Calculated properties

PET-OMat-S (machine-learned potential) predicts that Au2Cs3I (Immm) (-2% uniaxial deformation along [001]) has a lowest optical phonon at the zone centre (negative if imaginary) of 25.89 cm⁻¹.
SevenNet-0 (machine-learned potential) gives Al2B (P-3m1) a lowest optical phonon at the zone centre (negative if imaginary) of 69.49 cm⁻¹.
PET-OMat-S (machine-learned potential) predicts that BeZnSn2P2As2 (P1) has a lowest optical phonon at the zone centre (negative if imaginary) of 77.69 cm⁻¹.
PET-OMAD-S (machine-learned potential) gives Hg4ZnS5 (I-4m2) a lowest optical phonon at the zone centre (negative if imaginary) of 15.32 cm⁻¹.
DFT (PBEsol) gives MgZnZr (P4/nmm) (biaxially strained by +3.6% in the (001) plane) a lowest optical phonon at the zone centre (negative if imaginary) of 72.77 cm⁻¹.
MACE-MPA-0 (machine-learned potential) predicts that Br2CsFSn (P2_1/m) has a lowest optical phonon at the zone centre (negative if imaginary) of -39.35 cm⁻¹.
DFT (r2SCAN) gives H2Rb2Te (C2/c) (biaxially strained by +0.8% in the (100) plane) a lowest optical phonon at the zone centre (negative if imaginary) of -69.22 cm⁻¹, a mean electronic relative permittivity of 3.263 and a long-wavelength refractive index (mean over directions) of 1.806.
DFT (r2SCAN) gives B3V2 (Cmcm) (+1% uniaxial deformation along [100]) a lowest optical phonon at the zone centre (negative if imaginary) of 188.8 cm⁻¹.
GFN1-xTB (tight binding) gives B5N4Sb (Imm2) a lowest optical phonon at the zone centre (negative if imaginary) of -610.3 cm⁻¹.
DFT (PBEsol) predicts that Al2InMn (I4/mmm) has a lowest optical phonon at the zone centre (negative if imaginary) of 111.1 cm⁻¹.
B3LYP predicts that IInO6Sr (P312) has a lowest optical phonon at the zone centre (negative if imaginary) of 107.3 cm⁻¹.
rVV10 predicts that In2Ga2S3Se (P3m1) (at 3 GPa) has a lowest optical phonon at the zone centre (negative if imaginary) of 28.33 cm⁻¹.
DFT (PBEsol) gives LaSc2AlN4 (Pmmm) a lowest optical phonon at the zone centre (negative if imaginary) of -296.6 cm⁻¹.
CHGNet 0.3.0+D3(BJ) (machine-learned potential) predicts that In3Ga3Sb2P4 (Cm) (-0.8% biaxial strain in the (001) plane) has a lowest optical phonon at the zone centre (negative if imaginary) of 20.88 cm⁻¹.
rVV10 predicts that V3Te2 (I4/mmm) has a lowest optical phonon at the zone centre (negative if imaginary) of 46.09 cm⁻¹.
DFT (r2SCAN) gives ordered Zn0.5Cd0.5SnP1.5As0.5 (P1) (biaxially strained by -1% in the (001) plane) a lowest optical phonon at the zone centre (negative if imaginary) of 64.89 cm⁻¹.
PBEsol+D3 predicts that BSi2P (I-42d) (at 6 GPa) has a lowest optical phonon at the zone centre (negative if imaginary) of 184.5 cm⁻¹.
PET-MAD-S 1.6 (machine-learned potential) predicts that AgGa2Pt2Zn2 (R-3m) has a lowest optical phonon at the zone centre (negative if imaginary) of 48.82 cm⁻¹.
DFT (PBEsol) predicts that AuBa2In3 (Cm) (biaxially strained by -1.5% in the (001) plane) has a lowest optical phonon at the zone centre (negative if imaginary) of 43.59 cm⁻¹.
DFT (r2SCAN) predicts that BaMg2N2 (P-3m1) (at a pressure of 9 GPa) has a lowest optical phonon at the zone centre (negative if imaginary) of 87.69 cm⁻¹, a mean lattice thermal conductivity at 300 K of 10.44 W/(m K), a lattice thermal conductivity across the c axis at 300 K of 12.38 W/(m K), a lattice thermal conductivity along the c axis at 300 K of 6.558 W/(m K) and a mean lattice thermal conductivity at 300 K with a single isotope of each element of 10.69 W/(m K).
PET-OMat-S (machine-learned potential) gives ordered Hf0.5Zr0.5Ni2Al (P-6m2) a lowest optical phonon at the zone centre (negative if imaginary) of 111.8 cm⁻¹.
DFT (PBEsol) gives IrNiPtSi3 (R3m) a lowest optical phonon at the zone centre (negative if imaginary) of 82.04 cm⁻¹.
MACE-MPA-0 (machine-learned potential) gives AlO4W (Cmmm) (biaxially strained by +1.2% in the (010) plane) (remark: doubtful: it relaxed to a cell whose proportions differ from the given one's by over 8%) a lowest optical phonon at the zone centre (negative if imaginary) of 140.6 cm⁻¹.
MACE-MPA-0 (machine-learned potential) gives CdCsKO2 (C2/m) a lowest optical phonon at the zone centre (negative if imaginary) of 35.28 cm⁻¹.